Computed values

| formula | symmetry | system | theory | remark | result | expt. |
|---|---|---|---|---|---|---|
| Ti2NbPd | P4/mmm | (110) face, 4.5 Å thick layer | DFT (PBEsol) | - | surface energy 2.12 J/m2 | - |
| YMnFeGe2 | - | (100)-oriented film, roughly 8 angstroms thick | DFT (PBEsol) | - | net magnetic moment 0.66 μB/atom | - |
| ordered PtS0.75Se1.25 | - | Sb(Pt) (site 3 of 4) in a sheet, 1 in every 12 substituted | r²SCAN+rVV10 | doubtful | work function 4.53 eV | - |
| InAlTe3 | P2_1/c | (010) face, 4.1 Å thick layer | HSE12+SOC | - | electron affinity 3.32 eV | - |
| Co2ZnSn4 | R-3m | (10-11) face, 7.2 Å thick layer | DFT (r2SCAN) | - | work function 4.50 eV | - |
| IrBiP | P2_1/c | (001) face, 8.8 Å thick layer | DFT (r2SCAN) | - | surface energy 1.16 J/m2 | - |
| Pt3Ag2 | I4/mmm | (101) face, 8.3 Å thick layer | GAM | - | density of states within about 0.2 eV of the Fermi level 0.860 states/eV per atom | - |
| Ca3Pt2Ga9 | C2/m | Mg(Ca) (16-fold site), 1 in every 6 substituted | DFT (PBEsol) | - | density of states within about 0.4 eV of the Fermi level 0.311 states/eV per atom | - |
| coesite (SiO2) | - | Re(Si) (site 2 of 2), 1 in every 8 substituted | M08-HX | doubtful | calculated widest gap near the Fermi level 5.704 eV | undoped SiO2 (phase not stated): band gap = 9.0 eV (indirect) |
| MgZnGeSiO6 | Cc | - | MACE-MPA-0+D3(BJ) (machine-learned potential) | - | formation energy -2.40 eV/atom | - |
| BaCaHf2O6 | Imm2 | V(O)^× (site 3 of 3), 30-site supercell | DFT (PBEsol) | - | calculated widest gap near the Fermi level 2.973 eV; calculated gap between filled and empty levels 0.918 eV | - |
| Al4CO4 | Cmc2_1 | S(C), 1 in every 4 substituted | hybrid DFT (HSE06) | - | lattice constant a 5.669 Å; lattice constant b 8.858 Å; lattice constant c 9.459 Å; mean distance from the doped site to its 4 nearest neighbours 2.353 Å; change in volume per atom 6.405 % | - |
| NpCl3 | P6_3/m | (0001) face, 4.2 Å thick layer | LDA+U+SOC | - | electron affinity 3.36 eV | - |
| CaPtSiGe2 | I4mm | (100) surface, 8.7 Å film | DFT (PBEsol) | - | surface energy 0.89 J/m2 | - |
| ScMnFe2C | P4/mmm | - | DFT (PBEsol) | doubtful | spin polarisation near the Fermi level -28.17 % | - |
| YCo3Ga2 | P6/mmm | V(Y)^× (18-fold site), 36-site supercell | DFT (PBEsol) | doubtful | net spin moment of the cell 5.917 μB | - |
| CaZnGa3 | I-4m2 | (100) face, 6.2 Å thick layer | r²SCAN+D4 | doubtful | density of states within about 0.2 eV of the Fermi level 0.511 states/eV per atom | - |
| CaLa2In9 | P4/mmm | neutral In vacancy (site 4 of 4), 24-atom cell | DFT (PBEsol) | - | density of states within about 0.4 eV of the Fermi level 0.533 states/eV per atom | - |
| CsK2CdF5 | Immm | (100) face, 8.7 Å thick layer | HSEsol | - | calculated band gap 6.01 eV | - |
| pseudobrookite-type FeTi2O5 | - | (001) face, 5.0 Å thick layer | DFT (PBEsol) | - | ionization energy 3.96 eV | - |
| Ca2Cu4AlGe3 | C222 | Fe(Cu) (site 2 of 3), 1 in every 12 substituted | DFT (r2SCAN) | - | lattice constant a 5.723 Å; lattice constant b 5.710 Å; lattice constant c 10.48 Å; mean distance from the doped site to its 4 nearest neighbours 2.416 Å; change in volume per atom 0.199 % | - |
| Ti2TaNi2Al5 | P4/mbm | (100) surface, 12.9 Å film | DFT (r2SCAN) | - | surface energy 1.73 J/m2 | - |
| MnNi4 | C2/m | - | DFT (PBEsol) | - | calculated band gap 0.00 eV | - |
| YbAuSb | P6_3mc | (10-10) face, 8.1 Å thick layer | DFT (PBEsol) | - | surface energy 1.04 J/m2 | - |
| Ca2Zn4In3Ga | P-4m2 | Ca(In)^× (5-fold site), 30-site supercell | DFT (PBEsol) | - | density of states within about 0.4 eV of the Fermi level 0.355 states/eV per atom | - |
| Ga2BP3 | P3m1 | - | PET-OMat-S (machine-learned potential) | - | lowest optical phonon at the zone centre (negative if imaginary) 74.32 cm⁻¹ | - |
| GeSi7 | R-3m | under +0.8% of biaxial strain in the (0001) plane ({111} on the underlying cubic axes) | DFT (PBEsol) | - | lattice constant a 4.953 Å; lattice constant c 24.80 Å | - |
| Nb4WGe3 | C2/c | neutral W vacancy, 32-atom cell | DFT (r2SCAN) | - | mean outward shift of the defect site's first shell of neighbours -0.142 Å; largest shift of a host atom 0.193 Å | - |
| CaY2HfP4 | P2/m | - | DFT (r2SCAN) | - | density of states within about 0.4 eV of the Fermi level 0.126 states/eV per atom | - |
| weberite (Na2MgAlF7) | - | - | hybrid DFT (HSE06) | - | calculated widest gap near the Fermi level 9.188 eV; calculated gap between filled and empty levels 9.188 eV | - |
| Pd4Al | P2_13 | Ni(Pd) (site 1 of 2), Ni doping level: 6.25% | hybrid DFT (HSE06) | - | density of states within about 0.4 eV of the Fermi level 0.378 states/eV per atom | - |
| Pd3Au2In2Sn | R3m | Pt(Pd) (next to 4 Au, 4 In and 3 Pd), Pt doping level: 8.33% | DFT (PBEsol) | - | density of states within about 0.4 eV of the Fermi level 0.346 states/eV per atom | - |